monoclinic HfO2 (P21/c), In on Hf's site next to Zr on Hf's site, charge 0, spin 1/2, about C1 symmetry, nucleus: O with 3 Hf at 2.09 to 2.15 Å and 1 O at 2.33 Å, 2.33 Å from the atom with the most spin | HSE06 | PAW-sphere p spin population of the atom: 0.256 electrons
cubic In<sub>2</sub>O<sub>3</sub>, Be on the In site (Be<sub>In</sub>), charge +1, spin 1, on the In site with 6 O at a mean 2.19 Å, about C1 symmetry, nucleus: O with 4 In at 2.16 to 2.29 Å, 2.62 Å from the atom with the most spin | HSE06 (remark: a lower, rearranged state exists) | PAW-sphere p spin population of the atom: 0.089 electrons
ZrHfO<sub>4</sub> (Pc), N on the O site adjacent to F on the O site (N<sub>O</sub>–F<sub>O</sub>), polar orthorhombic phase, Hf and Zr in alternate (001) planes, charge -1, spin 1/2, on the O site with 1 Hf and 2 Zr at a mean 2.11 Å and the O site with 2 Hf and 2 Zr at a mean 2.19 Å, about C1 symmetry, nucleus: O with 2 Zr at 2.01 to 2.20 Å and 1 Hf at 2.08 Å, 2.2 Å from the atom with the most spin | HSE06 | PAW-sphere p spin population of the atom: 0.012 electrons
α-Al<sub>2</sub>O<sub>3</sub>, Si on the Al site adjacent to Mg on the Al site (Si<sub>Al</sub>–Mg<sub>Al</sub>), charge -1, spin 1/2, about C1 symmetry, nucleus: O with 3 Al at 1.79 to 1.92 Å, 2.32 Å from the atom with the most spin | HSE06 (remark: this charge is never the stable one) | PAW-sphere p spin population of the atom: 0.050 electrons
wurtzite AlN (P63mc), Ga on Al's site next to interstitial H, charge 0, spin 1/2, about Cs symmetry, nucleus: N with 4 Al at 1.88 to 1.93 Å and 1 H at 2.11 Å, 2.11 Å from the atom with the most spin | HSE06 (remark: this charge is never the stable one) | PAW-sphere p spin population of the atom: 0.044 electrons
monoclinic ZrO2 (P21/c), F on O's site next to Mg on Zr's site, charge 0, spin 1/2, on the O site with 3 Zr at a mean 2.09 Å, about C1 symmetry, nucleus: O with 3 Zr at 2.03 to 2.18 Å, 2.91 Å from the atom with the most spin | HSE06 (remark: this charge is never the stable one) | PAW-sphere p spin population of the atom: 0.023 electrons
beta-Si<sub>3</sub>N<sub>4</sub>, Ag on the Si site (Ag<sub>Si</sub>), charge +1, spin 2, about Cs symmetry, nucleus: N with 2 Si at 1.76 Å and 1 Ag at 2.03 Å, with the most spin | HSE06 (remark: the ground state is unsure) | PAW-sphere p spin population of the atom: 0.641 electrons
alpha-quartz GeO<sub>2</sub> (P3<sub>1</sub>21), vacant Ge site adjacent to F on the O site (Va<sub>Ge</sub>–F<sub>O</sub>), charge 0, spin 1/2, about C1 symmetry, nucleus: O with 1 O at 1.45 Å and 1 Ge at 1.81 Å, part of the defect, 2.86 Å from the atom with the most spin | HSE06 | PAW-sphere p spin population of the atom: 0.012 electrons